DFT results

r²SCAN predicts that Bi_Te (site 4 of 5) in Hg3Zn2Te5 [Cm] (on 1 of 15 sublattice sites) has a lattice parameter a of 7.814 angstrom, a unit-cell parameter b of 4.516 angstrom, a c-axis lattice parameter of 18.68 angstrom, an average distance from the dopant site to its 4 nearest neighbors of 2.722 angstrom and a lattice volume change on a per-atom basis of 0.076 %.

r²SCAN predicts that Sc6FeSe2 [P-62m] has a lattice parameter a of 7.392 angstrom, a c-axis lattice parameter of 3.710 angstrom, a theoretical density of 4.574 g/cm^3, an average nearest-neighbor distance of 2.756 angstrom and a shortest interatomic distance d_min of 2.570 angstrom.